{"compound": "chalcopyrite ZnGeN2", "system": "neutral N vacancy defect, 32-atom cell, from the pure elements", "method": "MACE-MPA-0 (machine-learned potential)", "ΔEf [eV]": 2.0}
{"compound": "tetragonal In5Ga3Te8", "space_group": "I4/mmm, #139", "system": "neutral In vacancy defect (site 2 of 2), 32-atom cell, from the pure elements", "method": "r2SCAN+SOC", "remark": "doubtful: it includes the strain energy of another functional's geometry", "ΔEf [eV]": 0.6}
{"compound": "orthorhombic MgSc3Au2", "space_group": "Pmc21, #26", "system": "neutral Au vacancy defect (next to 4 Mg and 5 Sc), 24-atom cell, from the pure elements", "method": "r²SCAN", "ΔEf [eV]": 2.7}
{"compound": "monoclinic InGa5P4As2", "space_group": "Cm, #8", "system": "neutral Ga vacancy defect (site 3 of 5), 36-atom cell, from the pure elements", "method": "MACE-MPA-0 (machine-learned potential)", "ΔEf [eV]": 2.5}
{"compound": "orthorhombic Cd3Zn5Se8", "space_group": "Pmm2, #25", "system": "neutral Zn vacancy defect (site 1 of 5), 32-atom cell, from the pure elements", "method": "HSE", "remark": "doubtful: it includes the strain energy of another functional's geometry", "ΔEf [eV]": 4.5}
{"compound": "triclinic HfAt4", "space_group": "P-1, #2", "system": "neutral At vacancy defect (2-fold site), 30-atom cell, Hf-rich", "method": "HSE06+D3(BJ)", "remark": "doubtful: it includes the strain energy of another functional's geometry", "ΔEf [eV]": 2.0}
{"compound": "monoclinic Na2Te3Mo3O16", "space_group": "C2, #5", "system": "neutral O vacancy defect (site 6 of 8), 24-atom cell, from the pure elements", "method": "HSE", "remark": "doubtful: the run may have ended in a false, metastable or unconverged electronic or spin state", "ΔEf [eV]": 2.4}
{"compound": "hexagonal PtNi6Ge", "space_group": "P-6m2, #187", "system": "neutral H interstitial defect, 24-atom cell, from the pure elements", "method": "LDA", "remark": "doubtful: it includes the strain energy of another functional's geometry", "ΔEf [eV]": -0.6}
{"compound": "rhombohedral CdHg3Zn3Te7", "space_group": "R3m, #160", "system": "neutral Hg-on-Zn antisite (site 1 of 3), 42-atom cell, from the pure elements", "method": "HSE", "ΔEf [eV]": 0.6}
{"compound": "hexagonal Ti3IrRhIn3", "space_group": "P-6, #174", "system": "neutral Rh-on-In antisite, 24-atom cell, from the pure elements", "method": "GGA-PBEsol", "ΔEf [eV]": -0.3}
{"compound": "monoclinic VPtS4", "space_group": "C2/m, #12", "system": "neutral Pt vacancy defect, 36-atom cell, from the pure elements", "method": "rVV10", "ΔEf [eV]": 2.9}
{"compound": "HgZn5Te6", "space_group": "R3", "system": "neutral Zn-on-Te antisite (site 2 of 4), 24-atom cell, from the pure elements", "method": "GGA-PBEsol", "ΔEf [eV]": 3.6}
{"compound": "trigonal Ga5AlP3As3", "space_group": "P3m1, #156", "system": "neutral As vacancy defect (site 1 of 3), 36-atom cell, from the pure elements", "method": "HSE", "remark": "doubtful: it includes the strain energy of another functional's geometry", "ΔEf [eV]": 3.8}
{"compound": "rhombohedral Zr6CrN7", "space_group": "R-3m, #166", "system": "neutral Cr-on-Zr antisite (site 3 of 3), 42-atom cell, from the pure elements", "method": "HSE", "remark": "doubtful: it includes the strain energy of another functional's geometry", "ΔEf [eV]": 3.0}
{"compound": "trigonal Mg3Y3PdCuGa", "space_group": "P3, #143", "system": "neutral N interstitial defect, 27-atom cell, from the pure elements", "method": "r²SCAN", "ΔEf [eV]": -2.1}
{"compound": "orthorhombic Mg2Ag3In", "space_group": "Cmmm, #65", "system": "neutral H interstitial defect, 36-atom cell, from the pure elements", "method": "r2SCAN-L", "remark": "doubtful: it includes the strain energy of another functional's geometry", "ΔEf [eV]": 0.6}
{"compound": "orthorhombic Sc3ZrN4", "space_group": "Cmmm, #65", "system": "neutral Sc vacancy defect (site 2 of 2), 32-atom cell, from the pure elements", "method": "HSE", "remark": "doubtful: it includes the strain energy of another functional's geometry", "ΔEf [eV]": 5.3}
{"compound": "ZrTiGe4O12", "space_group": "C2", "system": "neutral O vacancy (site 3 of 6), 36-atom cell, from the pure elements", "method": "GGA-PBEsol", "ΔEf [eV]": 3.7}
{"compound": "TiPd4Al3", "space_group": "R-3m", "system": "neutral Al-on-Ti antisite, 32-atom cell, from the pure elements", "method": "HSE", "remark": "doubtful: it includes the strain energy of another functional's geometry", "ΔEf [eV]": -0.6}
{"compound": "RhPt3Pd3", "space_group": "R-3", "system": "neutral Pd vacancy, 28-atom cell, from the pure elements", "method": "PET-OMat-S (machine-learned potential)", "ΔEf [eV]": 1.1}
{"compound": "tetragonal Cs2TeI4", "space_group": "I4/mmm, #139", "system": "neutral Cs vacancy defect, 28-atom cell, from the pure elements", "method": "r2SCAN+D3(BJ)-ATM", "remark": "doubtful: it includes the strain energy of another functional's geometry", "ΔEf [eV]": 4.2}
{"compound": "orthorhombic Pd7Ag5", "space_group": "Pmm2, #25", "system": "neutral Pd vacancy defect (site 3 of 5), 36-atom cell, Pd-rich", "method": "HSE", "remark": "doubtful: it includes the strain energy of another functional's geometry", "ΔEf [eV]": 1.4}
{"compound": "K3NiO2", "space_group": "P41212", "system": "neutral O vacancy, 24-atom cell, from the pure elements", "method": "GGA-PBEsol", "ΔEf [eV]": 4.7}
{"compound": "tetragonal La9AlSn2", "space_group": "P4/mmm, #123", "system": "neutral La vacancy defect (site 2 of 4), 24-atom cell, from the pure elements", "method": "r²SCAN", "ΔEf [eV]": 1.2}
{"compound": "tetragonal FePt3", "space_group": "I4/mmm, #139", "system": "neutral Fe-on-Pt antisite (site 1 of 2), 32-atom cell, Fe-rich", "method": "BEEF-vdW", "remark": "doubtful: it includes the strain energy of another functional's geometry", "ΔEf [eV]": -0.7}
{"compound": "La4Pt3Au", "space_group": "Pm-3m", "system": "neutral Au vacancy, 32-atom cell, from the pure elements", "method": "r²SCAN", "ΔEf [eV]": 1.5}
{"compound": "trigonal CdHgSTe", "space_group": "P3m1, #156", "system": "neutral Hg vacancy defect (site 1 of 3), 36-atom cell, from the pure elements", "method": "r²SCAN", "ΔEf [eV]": 1.5}
{"compound": "monoclinic B6P3AsSb2", "space_group": "Cm, #8", "system": "neutral As interstitial, 36-atom cell, from the pure elements", "method": "GGA-PBEsol", "ΔEf [eV]": 5.9}
{"compound": "monoclinic Ra2ZnBi2", "space_group": "C2/c, #15", "system": "neutral Zn interstitial, 30-atom cell, from the pure elements", "method": "r2SCAN+rVV10+SOC", "remark": "doubtful: it includes the strain energy of another functional's geometry", "ΔEf [eV]": 1.1}
{"compound": "monoclinic Sr2ZrSnO6", "space_group": "C2/m, #12", "system": "neutral Zr-on-Sr antisite, 30-atom cell, from the pure elements", "method": "PET-OMat-S (machine-learned potential)", "ΔEf [eV]": 1.5}
{"compound": "orthorhombic Rb2AsP2", "space_group": "Fmmm, #69", "system": "neutral P vacancy defect, 30-atom cell, from the pure elements", "method": "GGA-PBEsol", "ΔEf [eV]": 1.2}
{"compound": "trigonal Ta2Mo2S7Te", "space_group": "P3m1, #156", "system": "neutral Mo vacancy defect (site 2 of 2), 36-atom cell, from the pure elements", "method": "SG4", "remark": "doubtful: it includes the strain energy of another functional's geometry", "ΔEf [eV]": 6.4}